We ran r²SCAN on YScN2 in I4_1/amd and found that its volume per atom is 13 Å³ per atom. We ran TM on a neutral vanadium vacancy defect in NbVW2 in F-43m (32-atom supercell, referenced to the pure elements) (remark: doubtful: it includes the strain energy of another functional's geometry) and found that its E_form is 3.7 eV. We ran LDA on PdPt3Se8 in R-3 and found that its volume per atom is 19 Å³ per atom. We ran PBEsol on a N-on-O substitution (6-fold site) in Na6S2O9 in I4/mmm (site fraction 1/18) and found that its net spin magnetic moment per cell is 1 Bohr magnetons and its maximum site-projected spin moment is 0.580 Bohr magnetons. When a La-on-Ba substitution in Ba2Mg6In in C2/m (site fraction 1/8) is calculated with WC, the N(E) within ~0.4 eV of EF is 0.646 states/eV per atom. We ran PBEsol on HfTaNb in I4mm and found that its N(E) within ~0.2 eV of EF is 1.369 states/eV per atom, its Fermi-surface average of vF is 3.637 10⁵ m/s, its GH is 48.52 GPa, its VRH-averaged elastic modulus E is 131.4 GPa, its stiffness matrix element C11 is 228.5 GPa and its stiffness matrix element C12 is 103.9 GPa. We ran r²SCAN on P substituting for Zn in ZnGeO3 in Pnma (1 in 8) and found that its a-axis lattice constant is 5.187 Å, its lattice constant b is 7.360 Å, its cell length c is 5.021 Å, its average distance from the dopant site to its 4 nearest neighbors is 1.938 Å and its ΔV_atom/V_atom is 3.389 %. When the (001) face of Hf4TiN5 in I4/m (8.9 Å thick film) is calculated with vdW-DF3-opt2, the work function Φ is 2.8 eV. We ran r²SCAN on AlGa3Se2S2Te2 in P1 (remark: doubtful) and found that its CBM effective mass is 0.39 mₑ. When Co substituting for Sn in Ti2Sn in P63/mmc (1 in 12) is calculated with r²SCAN (remark: doubtful), the substitution energy is 1.0 eV. We ran r²SCAN on Ru3CuAl6 in Amm2 and found that its ΔEf is -0.6 eV per atom. When the (010) face of K3Na2I5 in Immm (13.7 Å thick film) is calculated with r²SCAN, the ionization potential is 6.0 eV. We ran r²SCAN on Hg substituting for Na in NaHF2 in Pnnm (1 in 8) and found that its substitution energy is 5.0 eV. We ran vdW-DF on the (100) face of V4W5 in I4/mmm (9.2 Å thick film) and found that its N(E) within ~0.2 eV of EF is 1.061 states/eV per atom, its degree of spin polarisation around EF is 27.95 % and its maximum site-projected spin moment is 1.580 Bohr magnetons. We ran HSE06 on Ba2Pb4HfO8 in I4/mmm and found that its volume per atom is 19 Å³ per atom. We ran PBEsol on a (001) slab of Ca8Mg2Rh (≈13-Å-thick layer, indices in the ordered crystal's lattice basis) and found that its a-axis lattice constant is 5.682 Å, its lattice constant b is 18.74 Å, its mean nearest-neighbour (NN) spacing is 3.068 Å and its geometric thickness (center to center of the outermost atoms) is 11.88 Å. When an isolated sheet of AuI in C2/m (1-layer slab) is calculated with MS0, the CBM effective mass is 1.12 mₑ. We ran PET-OMat-S (machine-learned potential) on a Hf-on-Zr substitution in CaZrMn4Si4 in P4/mmm (site fraction 1/4) and found that its substitution energy is 0.3 eV. When a neutral Ge-on-Ru antisite defect in CeRu2Ge2 in I4/mmm (25-atom supercell, referenced to the pure elements) is calculated with PBEsol, the E_form is 1.6 eV. We ran SevenNet-0 (machine-learned potential) on Sr2MgZn in R3m and found that its ΔEf is -0.1 eV per atom. We ran r²SCAN on the (110) face of W5Ag2 in C2/m (4.4 Å thick film) and found that its N(E) within ~0.2 eV of EF is 0.875 states/eV per atom. When BaSrIrGa in Cm is calculated with r²SCAN, the N(E) within ~0.4 eV of EF is 0.786 states/eV per atom, the GH is 7.23 GPa, the VRH-averaged elastic modulus E is 19.77 GPa, the ν_VRH is 0.367, the vL (polycrystal) is 2.448 km/s and the isotropic aggregate VS is 1.121 km/s. We ran EAM (force field) on the (0001) face of Au3Ag in P6_3/mmc (9.6 Å thick film) and found that its surface formation energy is 0.9 J m-2. When TaV5Si2 in P-4m2 is calculated with PBEsol, the volume per atom is 13 Å³ per atom. We ran r²SCAN on the (110) surface of CuIn3 in P21/m (10.6 Å film) and found that its mean nearest-neighbour (NN) spacing is 2.718 Å, its slab thickness between the outermost nuclei is 10.03 Å and its separation of the closest pair of atoms is 2.632 Å. When a neutral Ba vacancy defect in BaInP in P4/nmm (calculated in a cell of 24 atoms) is calculated with PBEsol, the N(E) within ~0.4 eV of EF is 0.501 states/eV per atom. When HfNi2As2 in P-3m1 is calculated with PBEsol+DMFT, the maximum PM-phase persistent d-shell moment is 0.067 Bohr magnetons and the max. d-shell μ_inst is 0.992 Bohr magnetons. When an Al-on-In substitution (next to 6 Au and 4 Cu) in Au3CuIn2 in P4mm (site fraction 1/8) is calculated with r²SCAN, the substitution energy is -0.4 eV. We ran PBEsol on As substituting for Se (site 3 of 10) in a sheet of Hf2Sn2PtSe10 (10% As) and found that its calculated HOMO-LUMO gap is 0.000 eV. When the (100) surface of Au2InSn in Pmmn (6.4 Å film) is calculated with HSE06, the work function Φ is 4.2 eV. When a neutral Te vacancy defect (next to 3 Cd and 3 Pb) in Pb2CdTe3 in P-3m1 (24-atom supercell, referenced to the pure elements) is calculated with PBEsol, the E_form is 1.8 eV. When the (010) face of Mg2GeSiO6 in P2_1/c (5.0 Å thick film) is calculated with HISS (remark: doubtful: it includes the strain energy of another functional's geometry), the surface formation energy is 1.3 J m-2.